With r2SCAN, we obtain for CdCo2S3 (Cc) a bulk modulus of 68 GPa.

With r2SCAN, we obtain for L12 PdAu3 (Pm-3m) a bulk modulus of 161 GPa.

With r2SCAN+U, we obtain for Cu2FeAlO4 (P-3m1) a bulk modulus of 170 GPa.

With r2SCAN, we obtain for WFe3Co8Ga4 (P4/mmm) a bulk modulus of 197 GPa.